alpha-quartz GeO2 (P3221), (0001) surface, 5.6 Å film | PBE | EA: 5.73 eV
Ba2S3 (I41md), (110) surface, 4.3 Å film | HSE06 | EA: 2.14 eV
beta-Si₃N₄, (0001) slab, t_film = 7.3 Å | PBE+D3 | EA: 3.91 eV; vs lab value: Si3N4 (amorphous): electron affinity = 2.1 eV
CuInTe₂ (I4̄2d, #122), (110) slab, t_film = 4.3 Å | PBE | EA: 3.73 eV
low cristobalite (SiO₂), (100) slab, t_film = 5.0 Å | PBEsol | EA: 2.87 eV; vs lab value: SiO2 (amorphous): electron affinity = 0.9 eV (300 K, approximate)
MoSeTe (R3m, #160), 2D sheet, 3L | LDA (remark: doubtful) | EA: 5.42 eV
GaVC₂ (R3m, #160), (112̄0) slab, t_film = 9.8 Å | optB86b-vdW | EA: 4.09 eV
Mo₄SSe₇ (Cm, #8), 2D sheet, layer number N = 1 | PBEsol (remark: doubtful) | EA: 3.92 eV
Rb3BrI2 (P4/mmm), (110) surface, 9.1 Å film | vdW-DF-C09 | EA: 1.24 eV
CaZrBi₂ (R3̄m, #166), (112̄0) slab, t_film = 8.6 Å | PBE | EA: 3.82 eV
MgSnN₂ (P3m1, #156), (112̄0) slab, t_film = 3.5 Å | PBE | EA: 4.29 eV
InGaSe2 (R3m), sheet, 1 layer | PBE+D3(BJ) (remark: doubtful) | EA: 4.40 eV
cubic Ag2O (Pn-3m), (111) surface, 11.1 Å film | PBE | EA: 4.72 eV
2H-WTe₂, 2D sheet, 3L | rev-vdW-DF2 | EA: 3.92 eV
Tl₂FeGeTe₄ (I4̄2m, #121), (100) slab, t_film = 8.2 Å | PBEsol | EA: 4.55 eV
GeSiO₄ (P2₁2₁2, #18), (010) slab, t_film = 9.4 Å | MS2 | EA: 4.14 eV